Computed values

According to DFT-HSE06, cubic pyrochlore Ca₂Nb₂O₇ has an ε∞ of 4.63, a wavenumber of the lowest optical phonon at the Γ point of -99 cm⁻¹ and a highest zone-centre vibrational frequency including the LO shift of 895 cm⁻¹. At the DFT-r2SCAN level, Li₆MgIn₂ [Pnnm] shows a heat of formation of -0.26 eV per atom. According to Boltzmann equation in the hybrid HSE06, HfVO₄ [C2/m] has a relative coherence contribution to the lattice thermal conductivity at 300 K (BTE, HSE06) of 4.61 % and an average phonon linewidth as a percentage of frequency at 300 K from a BTE calculation at the HSE06 level of 2.21 %. According to DFT-HSE06, Ba₅Sb₂O₂ [P4/mmm] has a calculated direct gap Eg^dir of 0.88 eV. According to G0W0 with spin-orbit coupling, KLiTe [P4/nmm] has a calculated bandgap of 4.04 eV. According to r²SCANh, wurtzite AlN has a calculated direct gap Eg^dir of 5.67 eV, a density ρ of 3.29 g/cm³ and an energy relative to competing phases of -1648 meV atom⁻¹. Experimentally, AlN (P63mc) has a band gap of 6.28 eV and a density of 3.3 g/cm³ (ceramic, AlN > 97%). According to Boltzmann equation in r²SCAN, BaGa₄O₇ [C2/c] has a proportion of κL due to wave-like phonon tunnelling at 300 K (Boltzmann equation, r2SCAN) of 8.28 %, a κph anisotropy (most conductive over least conductive direction) at T = 300 K in r2SCAN of 1.68, a smallest principal value of the lattice thermal conductivity tensor at 300 K calculated with the r²SCAN functional of 3.70 W/(m·K), a mean relative phonon linewidth at 300 K (r2SCAN) of 1.9 % and a Tr(κL)/3 at 300 K from DFT (r2SCAN) and the Boltzmann transport equation of 4.65 W/(m·K). According to HSE06 without spin-orbit coupling, at 300 K, tolovkite (IrSbS) (carriers: holes) has a hole density-of-states effective mass (HSE06, no SOC) of 2.44 m_0.